Calculated properties

[r²SCAN] ScCuSi (space group P63/mmc): mean atomic volume = 15.9 Å³ per atom
[PBEsol] GdCsSe₂ (space group R3̄m, No. 166): bulk elastic modulus = 37 GPa
[rVV10] USbAsO₆ (space group Cm, No. 8), 1 + 1 superlattice: hole conductivity effective mass (directional harmonic mean) = 1.239 m_e, highest Gamma-point phonon wavenumber of the calculated cell = 773.4 1/cm
[r²SCAN] RhLaBC (space group P4/nmm, No. 129): computed band-gap energy = 0.00 eV
[HSE06+D3] GeP, sheet, two layers, parallel, P over Ge: ionization energy = 5.66 eV
[r2SCAN+D3(BJ)] TiHfBr₆ (space group P3̄1m, No. 162): lattice parameter a = 6.671 Å, unit-cell parameter c = 6.079 Å, ρ_calc = 5.001 g/cc, average distance from each atom to its closest neighbor = 2.606 Å, mean separation ⟨d⟩ between bromine and its 2 closest neighbors = 2.615 Å
[revTPSS] Cd₂TeSSe₄ (space group C2/m, No. 12), 2 + 2 superlattice (remark: doubtful: it includes the strain energy of another functional's geometry): formation enthalpy = -0.12 eV/atom
[rSCAN] A15 AuTi₃ (remark: doubtful: it includes the strain energy of another functional's geometry): formation enthalpy = -0.39 eV/atom
[r²SCAN] CaPdAlSi (space group R3m): formation enthalpy = -0.62 eV/atom
[r²SCAN] PdCu3 (space group I4/mmm): lattice parameter a = 3.710 Å, unit-cell parameter c = 7.203 Å, ρ_calc = 9.952 g/cc, average distance from each atom to its closest neighbor = 2.585 Å, mean separation ⟨d⟩ between palladium and its 12 closest neighbors = 2.598 Å
[r²SCAN] Ag2SnP2 (space group P-3m1): mean atomic volume = 19.6 Å³ per atom
[r²SCAN] Fe3Co2Ir2Cu (space group P4/mmm), 2 + 2 superlattice: computed band-gap energy = 0.00 eV